Simulation summary

Crystal, Symmetry, Case, Theory, Remark, Result
a parallel bilayer of GaSe-type InS on ZrSe2 midway between AbC AbbA and AbC BccB stacking, -, "sites lettered from the bottom, anions in capitals, strained to a common lattice", HSE06-D3(BJ) on r²SCAN+rVV10 geometries, not checked against measurements, electrostatic potential jump from the vacuum below to the vacuum above -6.1 mV
a-InGaO (In:Ga = 2:1), -, "O atom (bonded to 3 In and 1 Ga at 1.87 to 2.43 Å), defect-free, quenched sample 3", DFT (r2SCAN), such values missed their lab check; a learned potential made the glass, ¹⁷O quadrupolar coupling constant C_Q 3.52 MHz; quadrupole asymmetry parameter η 0.28
Co diffusion along the Σ5 (210)[001] symmetric tilt grain boundary in fcc Ir, -, -, RPBE, the same calculation in r2SCAN missed its lab check, "relative energy of substitutional Co, referenced to the most stable Co state there 0.00 eV; relative stability of the Co_Ir–V_Ir pair (energy above the most stable Co state there) 1.19 eV; relative energy of the Co interstitial or interstitialcy, referenced to the most stable Co state there 0.59 eV"
bond scission step Ni(CH2CHCH2)2* → Ni(CH2CHCH2)(CH2CHCH)* + H* on the Ni/Si-terminated (111) facet of NiSi at an initial coverage of 5.2 Cl* per nm², -, 1.16 nm² cell, harmonic transition-state theory on r²SCAN+rVV10//rev-vdW-DF2, "the same calculation in rev-vdW-DF2 missed its lab check on clean surfaces' barriers; the barrier may be too high, as the path starts above the reactants' lowest state; the layer rearranges into a higher form than its reference, and a lower one may exist; the search may have missed a lower arrangement of the layer; may be too fast, as any rise to the separated fragments isn't counted", "log₁₀ of the reaction probability per gas-surface collision at 300 °C, without blocking by the layer -0.2"
"thermal ALD of RuAl on Al/Ru-terminated RuAl(110) from Ru(Me-amd)2(CO)2, then AlH(CH3)2", -, "doses: 10 Pa for 2 s then 100 Pa for 10 s, with 5 s purges, Me-amd: N,N'-dimethylacetamidinate", a mean-field microkinetic model on rev-vdW-DF2 (worse than guessing on published processes), "this model missed its lab check; the precursor already loosens a ligand as it lands; the model has no sink for the precursor's carbon, so any that stays limits growth; the cycles deposit an excess of the co-reactant's metal, with solid C favoured; the co-reactant alone keeps depositing its own metal", net growth per cycle (GPC) of Al at 200 °C 160 atoms/nm²; net growth per cycle (GPC) of Ru at 200 °C 0.00 atoms/nm²; net growth per cycle (GPC) of Al at 300 °C 9300 atoms/nm²; net growth per cycle (GPC) of Ru at 300 °C 0.00 atoms/nm²; net growth per cycle (GPC) of Al at 400 °C 130000 atoms/nm²; net growth per cycle (GPC) of Ru at 400 °C 0.00 atoms/nm²
outward Cl diffusion at Ti(0001), -, "1.9 Cl atoms/nm², from its most stable site up to 2.15 Å deep to that on the surface", BEEF-vdW on rescaled rev-vdW-DF2 geometries, "not checked against measurements; magnetic, but relaxed without spin", "Ea (overall, without ZPE) 0.10 eV"
scission of the Si-N bond of Si(NH2)2(OH)-NHSiH3 (a Si3N4 model cluster) by OH⁻ in aqueous solution, -, "4 further explicit waters, etchant at 1 mol/L, associative path", ωB97M-V/C-PCM//B3LYP-D4, "this method missed its lab check; in ωB97M-V/SMD it lies below a neighboring minimum, so is no barrier from that side", "Gibbs free energy of TS3 (H transfer) relative to the separated reactants at 25 °C 49.7 kJ/mol; free energy of the H-transfer transition state TS4 relative to the isolated reactants at 25 °C 50.4 kJ/mol; relative Gibbs energy of TS5 (H transfer, 25 °C, separated reactants = 0) 43.8 kJ/mol"
upward diffusion of subsurface boron at the Si/Ti-terminated (0001) facet of Ti5Si3, -, "2.1 B atoms/nm², from its most stable site up to 2.15 Å deep to that on the surface", r²SCAN+rVV10 on rescaled rev-vdW-DF2 geometries, not checked against measurements; the slab may have a lower magnetic state, "Ea (overall, without ZPE) 2.51 eV"
Cl-modified Si(100) (10.2 Cl nm⁻² added to the bare p(2×2) buckled-dimer reconstruction), -, "one impact of a neutral 25 eV H atom, incident along the normal, aimed at a point 0.1 Å from the highest Si atom, on a line that passes 1.85 Å from Cl 1.0 Å above the top and 0.10 Å from Si at the top, slab at 0 K, depths below the host's highest atom, negative above it", r²SCAN molecular dynamics, "the pseudopotentials make the closest collision's repulsion too low; one trajectory, not a mean", distance between the projectile and the closest atom at time 5.5 fs 1.10 Å; distance between the projectile and the closest atom at time 6.6 fs 1.78 Å; distance between the projectile and the closest atom at time 7.5 fs 2.07 Å; distance between the projectile and the closest atom at time 8.5 fs 2.48 Å; distance between the projectile and the closest atom at time 9.5 fs 2.96 Å
a free-standing (111) film of 6 cation layers cut from monoclinic (P21/c) ZrO2, -, "bare, doped with 2 Gd for Zr and 1 O vacancy per 49 Å² cell, dopants in the second cation layer", PBEsol on r²SCAN+rVV10 geometries, the same calculation in r2SCAN+rVV10 missed its lab check, "segregation energy (mid-film reference, negative values favorable) -0.556 eV per Gd"
clean Si0.5Ge0.5(001)-2×1, -, "band of the scissor of SiH2 bonded to two Si (mixed with the antisymmetric deformation of SiH3 bonded to Si; one mode per cell) at the reacting site after the step Si2H6(g) → Si2H5* + H* (at the two atoms of one dimer (bare Si and bare Si)), 2.5 nm² cell", DFT (PBEsol), not checked against measurements; the product may have lower forms, IIR per cell (E ⊥ surface) 1.1 km/mol
Mo3Al, "Pm-3n, No. 223", "Na solute, rich limits set by the pure elements or spontaneous vacancies, ignoring other compounds", optB86b-vdW on r²SCAN geometries, the same calculation in r2SCAN missed its lab check; this route is in doubt, "equilibrium Ea for Mo-vacancy-assisted diffusion from the ground-state site, Mo-rich 5.82 eV; activation energy for Mo-vacancy-mediated diffusion at equilibrium under Al-rich conditions, referenced to the most stable site 5.30 eV"
Al substituting for Mo at the coincidence interface of tetragonal MoSi2(110) with Ta-terminated WC-type TaN(0001), -, "one solute atom per 0.71 nm², matched at 4:9 surface cells, rotated by 0.1°, TaN strained by 2.8% and 2.5%", DFT (PBEsol), "the same calculation in r2SCAN missed its lab check; an idealized interface, with no sites tried inside the TaN; the conductor would break within itself first", "solute-induced change in the work of separation per solute atom in the Rice-Wang model, solute on the MoSi2 side after fracture (negative = embrittling) -1.07 eV"
α-cristobalite SiO2(101) with 4.9 single silanols per nm², -, "C atom (in C13H17O4Zr; bonded to 3 C and Zr) of the adsorbed product of the step O-Zr(MeCp)2(OMe)* + O3 → O-Zr(MeCp)(OMe)(MeCpO3)* (earlier: Zr(MeCp)2Me(OMe) binds at O-H and loses Me as CH4), coverage 0.61 per nm²", PBEsol ΔSCF on r²SCAN+rVV10 geometries, "its lab check passed, but had no case like this; the product may have lower forms", "C 1s core ionization energy (relative to the vacuum level of the surface with no adsorbate, calibrated using one experimental peak) 290.94 eV"
gas-phase protolysis Sc(Me-amd)Cp2 + HCl → Sc(Me-amd)CpCl + CpH, -, "Me-amd: N,N'-dimethylacetamidinate", r²SCAN-D4//ωB97X-D3(BJ), the same calculation in ωB97M-V missed its lab check on activation energies; a lower saddle may exist, "ΔH‡ (298 K, singlet path, vs. separated reactants) 11.3 kJ/mol"
interstitial O near the interface of SiO2 on Si(001) (model 2), -, "5.7 Å into the amorphous SiO2 from interface 2, bonded to 1 O + 1 Si at charge 0, bonded to 2 Si at charge -2", HISS, one site in one model; shallow levels aren't counted, preferred charge state for a Fermi level at the Si valence-band edge 0.00 e; equilibrium charge state at EF = EC in Si -2 e
the gas-phase oxidative addition WCp2 + H2O → WHCp2(OH), -, -, transition-state theory with Eckart tunneling on ωB97M-V//ωB97X-D3(BJ), "this method missed its lab check on rates; needs a change of spin, so may be far slower; another path, which needs no crossing of spins, may set the rate; may be far slower at low pressure; strong spin-orbit coupling is left out", common logarithm of the limiting high-pressure reaction probability per collision via the singlet route at 100 °C -8.9; common logarithm of the limiting high-pressure reaction probability per collision via the singlet route at 200 °C -8.0; common logarithm of the limiting high-pressure reaction probability per collision via the singlet route at 300 °C -7.4; common logarithm of the limiting high-pressure reaction probability per collision via the singlet route at 400 °C -6.9
"Ir_3 on H-terminated Ge(100)-(2×1), one H per dimer atom", -, "lowest form found, including any reaction with the surface", r²SCAN+rVV10, "it reacts with the surface, and a lower structure may well be missing", "Bader net charge on the supported cluster (positive = electron-deficient) -1.80 e; net Hirshfeld spin moment of the cluster 0.0 Bohr magnetons; E_adh, frozen free-cluster reference (positive = bound) 14.95 eV"
a-GaZnO (Ga:Zn = 1:1), -, "O atom (of a hydroxyl; neighbours Ga at 1.87 Å (which has 4 O), Zn at 2.04 Å (4 O); H at 0.967 Å; 0.97 Å from the defect) at an O vacancy holding two H (charge +2; as one H on metal and a hydroxyl; the missing O was bonded to 2 Ga and 1 Zn; nearest metals Zn at 1.7 Å, Ga at 1.8 Å, Ga at 3.0 Å, Ga at 3.1 Å and Ga at 3.6 Å)", DFT (r2SCAN), "such values missed their lab check; a learned potential made the glass; includes a lasting rearrangement of the glass; the sign means little, as η is near 1", ¹⁷O quadrupolar coupling constant C_Q 7.10 MHz; quadrupole asymmetry parameter η 0.87
a-InGaO (In:Ga = 3:1), -, "Ga atom (bonded to 5 O; 2.49 Å from the defect) at an O vacancy holding one H (charge -1; as H on metal; the missing O was bonded to 3 In and 1 Ga; nearest metals In at 2.1 Å, In at 2.2 Å, Ga at 2.5 Å, In at 2.7 Å and In at 3.6 Å)", DFT (r2SCAN), "such values missed their lab check; a learned potential made the glass; it may ionize in a larger cell; metals trap two of the electrons, and in HSE06 such forms are almost never as stable as charge +1", ⁷¹Ga C_Q 36.9 MHz; quadrupole asymmetry parameter η 0.02
"OH/4H-SiC(0001) (1 ML, Si on-top sites)", -, "band of the Si-O stretch of OH bonded to Si (the lower in wavenumber of 2 such; 10 modes per cell) at the reacting site before the step O-H* + HfCl4 → O-HfCl3* + HCl, 1.0 nm² cell", DFT (PBEsol), an idealized termination, ⟨d⟩ of the stretching bonds 1.665 Å
reaction Al(EtCp)I* → AlI* + (EtCp)* on Al-terminated NiAl(100), -, -, harmonic transition-state theory on r²SCAN+rVV10//rev-vdW-DF2, "the same calculation in rev-vdW-DF2 missed its lab check on barriers; an adsorbate's ring lies on the surface, and has nearly left its metal; the barrier may be far too high, as the path may not begin at the reactant's lowest pose", log₁₀ of the forward rate constant kf (s⁻¹) at 200 °C 8.6; log₁₀ of the forward rate constant kf (s⁻¹) at 300 °C 9.6; log₁₀ of the forward rate constant kf (s⁻¹) at 400 °C 10.3
MoP, "P-6m2, No. 187", "freestanding nanowire (growth direction [2-1-10], diameter 1.91 nm), 64 atoms per repeat, as Mo32P32", RPBE on rescaled r²SCAN geometries, not checked against measurements, formation energy per atom relative to the parent bulk crystal at 0 K 0.391 eV per atom; excess energy normalized by the nominal surface area at 0 K 2.05 J/m^2
cubic SrTiO3 (Pm-3m) with Mo on 12.5% of the Ti sites (2.1×10²¹ cm⁻³), -, "periodic array of neutral dopants, at the undoped r2SCAN lattice, no spin-orbit coupling", DFT (r2SCAN), not checked against measurements; its carriers are neither clearly free nor bound; the conduction band edge is ill-defined, "shift of the lowest majority-spin component of the split CBM relative to the undoped CBM -0.749 eV; spectral weight of the lowest level arising from conduction-band-edge splitting in the majority-spin channel 52 %; shift ΔE of the second-lowest CBM-derived majority-spin level upon doping 0.105 eV; spectral weight of the second-lowest level into which the conduction band edge splits, majority spin 42 %"